First-principles data

BaAg2BSe4 (I-42m), C substituting for B, 1 in 4 | v2-sregTM | DOS within ~0.4 eV of EF: 0.317 states/eV per atom
(11-20)-oriented Au₂In₂SnBi surface (R3m), film thickness 6.9 Å | HSE06 hybrid DFT | computed band gap Eg: 0.00 eV
inverse perovskite Ca₃TlN | HSE03 | DOS within ~0.4 eV of EF: 0.577 states/eV per atom
RuPt₂NiAl₄ (I4/mmm) | DFT (PBEsol) | DOS within ~0.4 eV of EF: 0.334 states/eV per atom
LaSc₃O₆ (R3), lutetium dopant on a lanthanum site (Lu_La), 1 in every 4 substituted | HSEsol | computed largest spacing between adjacent energy levels near the Fermi level: 5.954 eV | computed HOMO-LUMO gap: 5.954 eV
Ta₄VMoC₄ (P-1), tungsten dopant on a tantalum site (W_Ta) (site 2 of 2), 1 in every 12 substituted | BLYP (remark: doubtful: it includes the strain energy of another functional's geometry) | substitutional energy: 0.99 eV
(0 0 1)-oriented Cs₂BaI₄ surface (C2/m), film thickness 9.3 Å | r2SCAN meta-GGA | electron affinity: 1.76 eV
EuMg₂Sb₂ (P-3m1), yttrium dopant on a europium site (Y_Eu), 1 in every 6 substituted | MACE-MPA-0 (machine-learned potential) | substitutional energy: 0.64 eV
YIrAl₄Si₂ (P4/mmm) | r2SCAN meta-GGA | DOS within ~0.4 eV of EF: 0.276 states/eV per atom
(1 0 1)-oriented Co₂TlSe₂ surface (I4/mmm), film thickness 10.9 Å | DFT-LDA | DOS within ~0.2 eV of EF: 0.877 states/eV per atom | largest atomic spin magnetic moment: 0.002 Bohr magnetons
(1 0 1)-oriented ScAgAs₂ surface (P4/nmm), film thickness 10.7 Å | HSEsol | DOS within ~0.2 eV of EF: 0.262 states/eV per atom
Rh₈Co (I4/mmm) | DFT (PBEsol) (remark: not the ground state) | DOS within ~0.2 eV of EF: 1.407 states/eV per atom | spin polarization near the Fermi level: 8.28 % | arithmetic mean of the Voigt and Reuss shear moduli: 164.6 GPa | Hill-averaged Young's modulus: 413.0 GPa | stiffness matrix element C11: 525.0 GPa | stiffness matrix element C12: 119.3 GPa
(0 0 1)-oriented In₂HfO₅ surface (Cmcm), film thickness 10.7 Å | r2SCAN+D3(BJ) | electron affinity: 3.75 eV
Ni3AuO (Pm-3m), neutral Au vacancy, 35-atom cell, from the pure elements | DFT (PBEsol) | E_f: 1.83 eV
NaBa₃RuO₆ (R-3c), yttrium dopant on a barium site (Y_Ba), 1 in every 12 substituted | r2SCAN+rVV10 (remark: not the ground state) | total magnetic moment per cell: 11 Bohr magnetons | largest atomic spin magnetic moment: 1.655 Bohr magnetons
A15 Mo₃Pt (Pm-3n) | WC | DOS within ~0.4 eV of EF: 1.014 states/eV per atom
dicopper oxide (P4₃2₁2) | HSE06 hybrid DFT (remark: doubtful: it includes the strain energy of another functional's geometry) | ΔHf: -0.35 eV atom⁻¹; vs measured: Cu2O (cuprite, Pn-3m): formation enthalpy -168.6 kJ/mol (298 K)
LaPt4Zn6 (P-6m2), neutral Pt vacancy (10-fold site), 33-atom cell | r2SCAN+SOC | DOS within ~0.4 eV of EF: 0.356 states/eV per atom
CaTiIr2Ge (I-4m2), (100) surface, 8.1 Å film | DFT-LDA (remark: doubtful: it includes the strain energy of another functional's geometry) | E_surf: 1.62 J/m^2
Ti2MoSb (P4/mmm), (110) surface, 4.8 Å film | r2SCAN meta-GGA | DOS within ~0.2 eV of EF: 1.093 states/eV per atom
Cr5Al (Cmmm), (010) surface, 12.1 Å film | DFT (PBEsol) (remark: doubtful) | vacuum work function: 4.88 eV
(11-20)-oriented SrGa₂Si₂ surface (P-3m1), film thickness 4.2 Å | HSE06 hybrid DFT | electron affinity: 3.19 eV
UAgCu₄ (F-43m), tantalum dopant on a uranium site (Ta_U), 1 in every 4 substituted | HSE06 hybrid DFT (remark: not the ground state; doubtful: the cells may be in different spin or electronic states, so their differences needn't come from the stated change) | DOS within ~0.4 eV of EF: 0.358 states/eV per atom | spin polarization near the Fermi level: 4.43 %
Pb5SSe2Te2 (C2/m) | r2SCAN meta-GGA | unit cell dimension a: 7.686 Å | lattice constant b: 4.443 Å | cell parameter along the c axis: 18.29 Å